Simulation summary

PBE+D3(BJ) run on ScNbSe2Te2 (Pmn2_1), atomically thin sheet, 1L nanosheet finished: E_vac − E_F = 5.0 eV
r2SCAN meta-GGA run on CaBi2(001) surface (Cmcm), slab thickness = 4.5 Å finished: E_vac − E_F = 4.0 eV
DFT (PBE) run on CaBeZnGe2(100) surface (P4/nmm), slab thickness = 6.1 Å finished: E_vac − E_F = 4.2 eV
r2SCAN meta-GGA run on FeB-type LaSi (Pnma), (010) surface, 7.9 Å film finished: E_vac − E_F = 2.8 eV